* the gas-phase dissociative electron attachment e⁻ + Si(nPr)F3 → SiF3 + nPr⁻: r²SCAN-D4//ωB97X-D3(BJ) (remark: not checked against measurements) thermodynamic energy threshold E$_{thr}$ at 0 K 4.07 eV
* the gas-phase dissociative ionization e⁻ + CF2Cl → CF2 + Cl⁺ + 2 e⁻: ωB97M-V//ωB97X-D3(BJ) (remark: not checked against measurements) thermodynamic energy threshold E$_{thr}$ at 0 K 15.00 eV
* rhombohedral yttrium oxide fluoride, interstitial carbon atom, μ$_{i}$ = μ$_{i}$(pure element) for every species: HSE06 (remark: a lower state may be missing; not checked against measurements) defect formation energy at mid-gap 5.66 eV, favored charge state for the Fermi level at the gap center 2 e, formation energy (charge +4, Fermi level at VBM) -6.71 eV, formation energy (charge +2, Fermi level at VBM) -0.97 eV, formation energy (charge +1, Fermi level at VBM) 2.36 eV, formation energy (charge 0, Fermi level at VBM) 6.41 eV
* amorphous In-Zn oxide (In:Zn = 1:1), O atom (bonded to 2 In and 2 Zn; 3.44 Å from the defect) at interstitial H (charge -1; as H on metal; nearest metals In at 1.8 Å, Zn at 2.3 Å, Zn at 2.6 Å, Zn at 2.7 Å and In at 3.2 Å): r²SCAN (remark: such values missed their lab check; a learned potential made the glass; usually not the lowest form at this charge) oxygen-17 quadrupolar coupling C_Q 2.86 MHz, EFG tensor asymmetry 0.46